First-principles data

r2SCAN run on orthorhombic YbPdGa (Pnma) finished: bare intraband plasma frequency ħω_p = 3.55 eV, unscreened plasma energy (minimum over polarisation directions) = 2.49 eV, lowest bulk plasmon energy = 13.45 eV, plasmonic quality factor −ε_1/ε_2 at 633 nm = 0.45, total solar absorptance of an opaque surface = 34 %, visible transmittance T_vis at a film thickness of 10 nm = 30 %
r2SCAN run on tetragonal HfTaGe (I4/mmm) finished: elastic tensor component C11 = 217 GPa, elastic tensor component C12 = 175 GPa, elastic tensor component C13 = 97.8 GPa, elastic tensor component C33 = 333 GPa, elastic tensor component C44 = 83.1 GPa, elastic tensor component C66 = 165 GPa